Simulation summary

r2SCAN run on tetragonal AcNiIrInGa(001) slab (P4/nmm, tetragonal) (remark: on the second side of (001), next to Ni) finished: r2SCAN CH4(g) dissociative chemisorption barrier = 0.30 eV, energy barrier for CH4 dissociation from the molecularly adsorbed state (r²SCAN) = 0.48 eV, energy of the CH4 dissociation transition state with the r2SCAN functional = 0.30 eV
r2SCAN run on trigonal CaZn2N2(0001) slab (P-3m1, trigonal) (remark: on (0001), C next to Zn, H to N and Zn) finished: r2SCAN CH4(g) dissociative chemisorption barrier = 1.06 eV, energy barrier for CH4 dissociation from the molecularly adsorbed state (r²SCAN) = 1.14 eV, energy of the CH4 dissociation transition state with the r2SCAN functional = 1.06 eV
r2SCAN run on monoclinic La4Ni3IrAl4(10-1) slab (Pm, monoclinic) (remark: on the second side of (10−1), C next to La and Ni, H to Ni) finished: r2SCAN CH4(g) dissociative chemisorption barrier = 0.57 eV, energy barrier for CH4 dissociation from the molecularly adsorbed state (r²SCAN) = 0.73 eV, energy of the CH4 dissociation transition state with the r2SCAN functional = 0.57 eV
r2SCAN run on tetragonal Pd11Se10(110) slab (P4/mmm, tetragonal) (remark: on the PdSe side of (110), next to Pd) finished: r2SCAN CH4(g) dissociative chemisorption barrier = 0.90 eV, energy barrier for CH4 dissociation from the molecularly adsorbed state (r²SCAN) = 1.05 eV, energy of the CH4 dissociation transition state with the r2SCAN functional = 0.90 eV, DFT-r2SCAN energy of side-by-side CH4 dissociation products = 0.62 eV
r2SCAN run on tetragonal Y5Ru3(211) slab (P4/ncc, tetragonal) (remark: on (211), C next to Ru and Y, H to Ru) finished: r2SCAN CH4(g) dissociative chemisorption barrier = 0.20 eV, energy barrier for CH4 dissociation from the molecularly adsorbed state (r²SCAN) = 0.45 eV, energy of the CH4 dissociation transition state with the r2SCAN functional = 0.20 eV
r2SCAN run on hexagonal LaBeGe(10-12) slab (P63/mmc, hexagonal) (remark: on (10−12), C next to La, H to Be and La) finished: r2SCAN CH4(g) dissociative chemisorption barrier = 0.44 eV, energy barrier for CH4 dissociation from the molecularly adsorbed state (r²SCAN) = 0.63 eV, energy of the CH4 dissociation transition state with the r2SCAN functional = 0.44 eV
r2SCAN run on hexagonal ScNb3O6(0001) slab (P6322, hexagonal) (remark: on (0001), C next to Sc, H to O) finished: r2SCAN CH4(g) dissociative chemisorption barrier = 0.45 eV, energy barrier for CH4 dissociation from the molecularly adsorbed state (r²SCAN) = 0.86 eV, energy of the CH4 dissociation transition state with the r2SCAN functional = 0.45 eV, DFT-r2SCAN energy of side-by-side CH4 dissociation products = -0.34 eV
r2SCAN run on tetragonal NbGa2Al(112) slab (I-4m2, tetragonal) (remark: on (112), next to Nb) finished: r2SCAN CH4(g) dissociative chemisorption barrier = 0.76 eV, energy barrier for CH4 dissociation from the molecularly adsorbed state (r²SCAN) = 0.92 eV, energy of the CH4 dissociation transition state with the r2SCAN functional = 0.76 eV
r2SCAN run on cubic HfGa7Sb8(111) slab (F-43m, cubic) (remark: on the second side of (111), C next to Ga, H to Ga and Sb) finished: r2SCAN CH4(g) dissociative chemisorption barrier = 1.89 eV, energy of the CH4 dissociation transition state with the r2SCAN functional = 1.89 eV
r2SCAN run on tetragonal Ir2Be2Zn(001) slab (I4/mmm, tetragonal) (remark: on (001), C next to Be, H to Be and Ir) finished: r2SCAN CH4(g) dissociative chemisorption barrier = 1.29 eV, energy of the CH4 dissociation transition state with the r2SCAN functional = 1.29 eV
r2SCAN run on Sc2HfAl2C4 (R-3m), (0001) surface (remark: on (0001), C next to Al, H to Al and C) finished: r2SCAN CH4(g) dissociative chemisorption barrier = 1.17 eV, energy of the CH4 dissociation transition state with the r2SCAN functional = 1.17 eV
r2SCAN run on tetragonal Hf2Rh2SnTe(112) slab (P-4m2, tetragonal) (remark: on (112), C next to Hf, H to Hf and Rh) finished: r2SCAN CH4(g) dissociative chemisorption barrier = 0.26 eV, energy barrier for CH4 dissociation from the molecularly adsorbed state (r²SCAN) = 0.58 eV, energy of the CH4 dissociation transition state with the r2SCAN functional = 0.26 eV, DFT-r2SCAN energy of side-by-side CH4 dissociation products = -0.79 eV
r2SCAN run on triclinic Na4Mg4RuBi3(100) slab (P-1, triclinic) (remark: on (100), next to Ru) finished: r2SCAN CH4(g) dissociative chemisorption barrier = 0.14 eV, energy barrier for CH4 dissociation from the molecularly adsorbed state (r²SCAN) = 0.23 eV, energy of the CH4 dissociation transition state with the r2SCAN functional = 0.14 eV
r2SCAN run on monoclinic Er9Zr2Co2Ni6Bi11(001) slab (C2, monoclinic) (remark: on (001), C next to Ni, H to Er and Ni) finished: r2SCAN CH4(g) dissociative chemisorption barrier = 0.23 eV, energy barrier for CH4 dissociation from the molecularly adsorbed state (r²SCAN) = 0.45 eV, energy of the CH4 dissociation transition state with the r2SCAN functional = 0.23 eV, DFT-r2SCAN energy of side-by-side CH4 dissociation products = -0.11 eV
r2SCAN run on wurtzite-derived ZnTiN2(100) slab (remark: on (100), C next to Ti, H to N and Ti) finished: r2SCAN CH4(g) dissociative chemisorption barrier = 0.28 eV, energy barrier for CH4 dissociation from the molecularly adsorbed state (r²SCAN) = 0.75 eV, energy of the CH4 dissociation transition state with the r2SCAN functional = 0.28 eV
r2SCAN run on tetragonal La3Tl2(201) slab (P4/mbm, tetragonal) (remark: on (201), next to La) finished: r2SCAN CH4(g) dissociative chemisorption barrier = 0.56 eV, energy barrier for CH4 dissociation from the molecularly adsorbed state (r²SCAN) = 0.77 eV, energy of the CH4 dissociation transition state with the r2SCAN functional = 0.56 eV, DFT-r2SCAN energy of side-by-side CH4 dissociation products = -1.09 eV